{"compound": "Cs3RbAuCl3", "space_group": "Pm-3m", "system": "temperature: 600, bands: hse06, doping: 21", "method": "Boltzmann transport at a constant relaxation time (r²SCAN's bands fitted to HSE06's, without spin-orbit coupling)", "thermoelectric power for 10²¹ electrons/cm³ at 600 K assuming a constant relaxation time [uV/K]": -142, "electron transport effective mass at 600 K and a carrier density of 10²¹ cm⁻³ [mₑ]": 0.78, "Fermi surface complexity factor at an electron concentration of 10²¹ cm⁻³ and 600 K": 6.9, "power factor S²σ at optimal electron doping at 600 K for a relaxation time of 10 fs [μW/(cm K²)]": 73.2, "(S²σ)_max for electron doping along the highest-PF axis (CRTA, τ = 10 fs, T = 600 K) [μW/(cm K²)]": 73.2, "best-to-worst-axis S²σ ratio at 600 K, at the electron concentration that maximises the best-axis S²σ": 1.0}
{"compound": "CsTlBr3", "space_group": "Fm-3m", "method": "Boltzmann transport at a constant relaxation time (r²SCAN's bands fitted to HSE06's, with spin-orbit coupling)", "thermoelectric power for 10²¹ electrons/cm³ at 600 K assuming a constant relaxation time [uV/K]": -37, "conductivity mass for p-type doping of 10²¹ cm⁻³ at 600 K [mₑ]": 0.50, "thermopower at 600 K for hole doping of 10²¹ cm⁻³ within the constant scattering time approximation [uV/K]": 54, "best-to-worst-axis S²σ ratio at 600 K, at the electron concentration that maximises the best-axis S²σ": 1.0, "thermoelectric power factor (PF) anisotropy ratio, best/worst axis, with hole doping optimised for the best axis (T = 600 K)": 1.0, "Fermi surface complexity factor at an electron concentration of 10²¹ cm⁻³ and 600 K": 2.0}
{"compound": "KCuO", "space_group": "Cmcm", "system": "temperature: 600, bands: hse06, doping: 21", "method": "Boltzmann transport at a constant relaxation time (r²SCAN's bands fitted to HSE06's, with spin-orbit coupling)", "thermoelectric power for 10²¹ electrons/cm³ at 600 K assuming a constant relaxation time [uV/K]": -118, "electron transport effective mass at 600 K and a carrier density of 10²¹ cm⁻³ [mₑ]": 1.39, "Fermi surface complexity factor at an electron concentration of 10²¹ cm⁻³ and 600 K": 2.0, "power factor S²σ at optimal electron doping at 600 K for a relaxation time of 10 fs [μW/(cm K²)]": 29.4, "(S²σ)_max for electron doping along the highest-PF axis (CRTA, τ = 10 fs, T = 600 K) [μW/(cm K²)]": 47.1, "best-to-worst-axis S²σ ratio at 600 K, at the electron concentration that maximises the best-axis S²σ": 2.4}
{"compound": "P2Se3", "space_group": "P21/c", "system": "temperature: 600, bands: hse06, doping: 21", "method": "Boltzmann transport at a constant relaxation time (r²SCAN's bands fitted to HSE06's, with spin-orbit coupling)", "thermoelectric power for 10²¹ electrons/cm³ at 600 K assuming a constant relaxation time [uV/K]": -118, "electron transport effective mass at 600 K and a carrier density of 10²¹ cm⁻³ [mₑ]": 1.93, "Fermi surface complexity factor at an electron concentration of 10²¹ cm⁻³ and 600 K": 1.2, "power factor S²σ at optimal electron doping at 600 K for a relaxation time of 10 fs [μW/(cm K²)]": 23.1, "(S²σ)_max for electron doping along the highest-PF axis (CRTA, τ = 10 fs, T = 600 K) [μW/(cm K²)]": 23.9, "best-to-worst-axis S²σ ratio at 600 K, at the electron concentration that maximises the best-axis S²σ": 1.1}
{"compound": "cubic Li3N", "system": "temperature: 600, bands: hse06, doping: 21", "method": "Boltzmann transport at a constant relaxation time (r²SCAN's bands fitted to HSE06's, with spin-orbit coupling)", "thermoelectric power for 10²¹ electrons/cm³ at 600 K assuming a constant relaxation time [uV/K]": -88, "electron transport effective mass at 600 K and a carrier density of 10²¹ cm⁻³ [mₑ]": 0.77, "Fermi surface complexity factor at an electron concentration of 10²¹ cm⁻³ and 600 K": 2.8, "power factor S²σ at optimal electron doping at 600 K for a relaxation time of 10 fs [μW/(cm K²)]": 30.3, "(S²σ)_max for electron doping along the highest-PF axis (CRTA, τ = 10 fs, T = 600 K) [μW/(cm K²)]": 30.3, "best-to-worst-axis S²σ ratio at 600 K, at the electron concentration that maximises the best-axis S²σ": 1.0}
{"compound": "pyrite-type MgTe2", "system": "temperature: 600, bands: hse06, doping: 21", "method": "Boltzmann transport at a constant relaxation time (r²SCAN's bands fitted to HSE06's, with spin-orbit coupling)", "thermoelectric power for 10²¹ electrons/cm³ at 600 K assuming a constant relaxation time [uV/K]": -113, "electron transport effective mass at 600 K and a carrier density of 10²¹ cm⁻³ [mₑ]": 1.47, "Fermi surface complexity factor at an electron concentration of 10²¹ cm⁻³ and 600 K": 1.7, "power factor S²σ at optimal electron doping at 600 K for a relaxation time of 10 fs [μW/(cm K²)]": 30.0, "(S²σ)_max for electron doping along the highest-PF axis (CRTA, τ = 10 fs, T = 600 K) [μW/(cm K²)]": 30.0, "best-to-worst-axis S²σ ratio at 600 K, at the electron concentration that maximises the best-axis S²σ": 1.0}